r2SCAN+rVV10 gives the (110) surface plane of Ni2PdSc3 in P4/mmm (9.0 Å thin film) a surface energy of 1.6 J/m². MS1 gives the (100) surface plane of Au2Ga2Y in P4/nmm (10.6 Å thin film) (remark: doubtful: it includes the strain energy of another functional's geometry) a surface energy of 1.2 J/m². HSE06 hybrid DFT predicts that the (11-20) surface plane of CaIn2LaPt4 in P-6m2 (11.5 Å thin film) (remark: doubtful: it includes the strain energy of another functional's geometry) has a surface energy of 1.1 J/m². HSE06 hybrid DFT gives the (001) surface of ScTiNi in Pnma (11.0 Å film) (remark: doubtful: it includes the strain energy of another functional's geometry) a surface energy of 2.0 J/m². MEAM (force field) gives the (100) surface plane of Cu4Pt3 in I4/mmm (6.8 Å thin film) a surface energy of 1.7 J/m². GGA-PBEsol predicts that the (110) surface of V8Co in I4/mmm (12.3 Å film) has a surface energy of 3.0 J/m². GGA-PBEsol predicts that the (110) surface plane of GaAsO4 (gallium(III) arsenate) in C2221 (15.0 Å thin film) has a surface energy of 0.7 J/m². r2SCAN meta-GGA predicts that the (010) surface plane of Ga3La in C2/m (10.6 Å thin film) has a surface energy of 1.0 J/m². HISS predicts that the (010) surface plane of ordered In0.6Ga0.4P0.8Sb0.2 in Cm (6.2 Å thin film) (remark: doubtful: it includes the strain energy of another functional's geometry) has a surface energy of 0.8 J/m². r2SCAN meta-GGA gives the (11-20) surface of LaAuAs in P3m1 (4.4 Å film) (remark: doubtful: it includes the strain energy of another functional's geometry) a surface energy of 0.9 J/m². PET-OMat-S (machine-learned potential) predicts that the (110) surface of HfAuIn in I4/mmm (7.2 Å film) has a surface energy of 1.1 J/m². r2SCAN meta-GGA gives the (11-20) surface plane of CSnY2 in R-3m (3.6 Å thin film) a surface energy of 1.1 J/m². r2SCAN+rVV10 gives the (10-10) surface plane of CuRh2Sc4Zn in R-3m (3.9 Å thin film) (remark: doubtful: it includes the strain energy of another functional's geometry) a surface energy of 1.7 J/m². HSE06 hybrid DFT predicts that the (10-10) surface plane of Ge2La3PdSn3 in P-62m (13.2 Å thin film) (remark: doubtful: it includes the strain energy of another functional's geometry) has a surface energy of 0.6 J/m². HSE06 hybrid DFT gives the (110) surface plane of CoRh in P4mm (3.7 Å thin film) (remark: doubtful: it includes the strain energy of another functional's geometry) a surface energy of 1.8 J/m². PET-OMat-S (machine-learned potential) predicts that the (100) surface plane of AsLaRh2Sb in P4/nmm (8.8 Å thin film) has a surface energy of 0.9 J/m².